When a surface As atom (bonded to 3 Ga, and to Si of the adsorbate; 0.2 Å below the adsorbate-free surface's top heavy atom) beside the adsorbed product of the step SiMe3(NMe2) → SiMe3* + NMe2* on bare (110) face of GaAs (surface coverage 0.74 nm⁻²) is calculated with HSE06 ΔSCF on r2SCAN+rVV10 geometries (remark: its lab check passed, but had no case like this; its calibration, in a metal, may not carry over; the product may have lower forms), the As 3d5/2 binding energy (referenced to the vacuum level of the adsorbate-free surface, calibrated to one measured line) is 45.95 eV.